DFT results

Crystal & Symmetry & System & Method & Result & experimental value \\
\hline
Ba$_{2}$Sr$_{3}$Ge$_{2}$N$_{6}$ & C2/c & (110) face & DFT (r2SCAN) & specific surface energy 0.76 J/m2 & - \\
Al$_{4}$As$_{2}$S$_{3}$ & Cc & - & r2SCAN+rVV10 & mean atomic volume 22.4 Å³/atom & - \\
K$_{2}$CdSiTe$_{2}$Se$_{2}$ & Fmm2 & - & r2SCANh & high-frequency dielectric constant 5.15; lowest zone-center optical phonon frequency 53 cm^-1; frequency of the highest optical mode at the Γ point (LO–TO splitting included) 413 cm^-1 & - \\
InPb & P6$_{3}$/mmc & spin-orbit: if heavy & Eliashberg theory (on r2SCAN's linear response, with PBEsol's spin-orbit correction) & isotropic Eliashberg T$_{c}$ 8.0 K; anisotropic Migdal–Eliashberg critical temperature T$_{c}$ (r²SCAN, SOC-corrected where applicable) 8.1 K; electron-phonon coupling constant λ 2.46; r2SCAN logarithmically averaged phonon energy ħω_log, with the spin-orbit coupling correction if any 3.7 meV; electronic heat capacity coefficient calculated with r2SCAN, after any correction for spin-orbit interaction 8.27 mJ/(mol K²); r2SCAN London penetration depth λ$_{L}$ in the clean limit, including any SOC correction 50 nm & InPb (phase not stated): superconducting temperature = 6.65 K \\
CaPb$_{2}$WO$_{6}$ & Pa-3 & - & DFT (r2SCAN) & formation energy -2.16 eV per atom & - \\
vanadium dioxide & P-3m1 & double counting: following, bands: r2scan, kelvin: 600, wavelength: 633 & r2SCAN+DMFT at 600 K with no U on the anions & PM-phase bandgap E$_{g}$ in the DMFT calculation of optical spectra 0.0 eV; reflectance at a wavelength of 633 nm from dynamical mean-field theory 10 %; absorption coefficient at a wavelength of 633 nm from dynamical mean-field theory 4.4 per μm; optical spectral weight ratio SW_DMFT/SW_band (0.5 eV cutoff) 62 %; solar absorptance α$_{s}$ of the smooth metallic surface (DMFT) 77 %; DMFT-calculated visible light transmission (VLT) through a 10 nm layer 90 % & VO2 (monoclinic): band gap = 0.7 eV (semiconducting phase below 67 C) \\
V3N & P21 & spin-orbit: if heavy & anisotropic Eliashberg theory in r2SCAN & anisotropic Migdal–Eliashberg critical temperature T$_{c}$ (r²SCAN, SOC-corrected where applicable) 0.4 K & - \\
TcGe & Pnma & - & DFT (r2SCAN) & calculated E$_{gap}$ 0.00 eV & - \\